Computed values

HSE06 predicts that Ta_W–V_W in 2H-tungsten(IV) selenide (remark: Ta_W–v_W(-3) may not be converged; shallow levels aren't counted) has a lowest stable charge of -3 e.
r2SCAN+U+rVV10 gives KAg2MnBr8 (space group P-1) a volume of 29.8 Å³/atom.
HSE06 predicts that the (110) surface of Pd(SO4)2 (space group C2/m) (ending in O over O and S, from the bulk band edges) has an ionization energy of 9.84 eV.
HSE06 gives Ca_Y–V_Y in bixbyite yttrium(III) oxide (remark: the host may rearrange around Ca_Y–v_Y(-1)) a binding energy (positive if they attract) (Ca_Y(-1) + v_Y(0) → Ca_Y–v_Y(-1)) of 0.35 eV.